Computed values

compound & system & method & remark & highest temperature of the ALD window, scanned from 50 to 400 °C [°C] \\
\hline
Ru thermal ALD process Ru$_{3}$(CO)$_{12}$/O$_{2}$/NH$_{3}$ on Ru(0001) & doses: 10 Pa for 2 s then 100 Pa for 10 s then 100 Pa for 10 s, with 5 s purges & a mean-field microkinetic model on r2SCAN+rVV10//rev-vdW-DF2 (worse than guessing on published processes) & this model missed its lab check; the model has no sink for the precursor's carbon, so any that stays limits growth; no sign that the precursor is stable & 125 \\
thermal ALD of Ir on Ir(211) from Ir(MeCp)(cod), then O2, then H2 & doses: 10 Pa for 2 s then 100 Pa for 10 s then 100 Pa for 10 s, with 5 s purges, cod: 1,5-cyclooctadiene & a mean-field microkinetic model on r2SCAN+rVV10//rev-vdW-DF2 (worse than guessing on published processes) & this model missed its lab check; every site acts as a step edge in the model; the precursor already loosens a ligand as it lands; the model has no sink for the precursor's carbon, so any that stays limits growth; no sign that the precursor is stable & 400 \\
thermal ALD of Rh on Rh(111) from Rh(cod)Cp, then N2H4 & doses: 10 Pa for 2 s then 100 Pa for 10 s, with 5 s purges, cod: 1,5-cyclooctadiene & a mean-field microkinetic model on rev-vdW-DF2 (worse than guessing on published processes) & this model missed its lab check; the model has no sink for the precursor's carbon, so any that stays limits growth; no sign that the precursor is stable; rests on which adsorbates are assumed to crowd each other; the precursor may go on decomposing, so the real window may end far lower; the film may be impure & 400 \\